compound, space group, method, onset of direct absorption at 1 per μm [eV], theoretical onset above band gap [eV], onset of direct absorption at 10 per μm [eV], direct absorption at 589 nm [per μm], efficiency of an ideal solar cell 0.5 μm thick by direct absorption [%]
Rb2U3O8(IO3)4, "P-1, no. 2", r²SCAN shifted to the HSE06 gap with spin–orbit coupling, 3.70, 0.09, 4.34, 0.00, 0.5